First-principles data

compound	symmetry	case	functional	remark	theoretical band gap [eV]
Sr$_2$Cu(100) surface	No. 139	9.5 Å slab	HISS	-	0.00
Co2AuCuSn4	P-3m1	(11-20) surface, 10.1 Å film	r²SCAN	-	0.00
SrZrSbAsO8	Cm	-	PBE0-1/3	-	6.46
CdSn$_4$Se$_5$	No. 87	-	r²SCAN	doubtful: the gap is so narrow that the bands may be crossed or inverted	0.11
AgInHfS$_3$(110) surface	No. 63	10.5 Å slab	HSE06	-	1.49
Ta2Pd	P4/nmm	(100) surface, 8.2 Å film	rVV10	-	0.00
SrLa$_2$	-	thin (110)-oriented layer, ~8 Å thick	HSE06	-	0.00
ordered Zr$_5$Mo$_{0.5}$W$_{0.5}$	No. 2	-	HSE06	-	0.00